Computed values

PET-MAD-S 1.6 (machine-learned potential) run on CsTe2Se6 [R-3m] finished: ΔEf = -0.1 eV/atom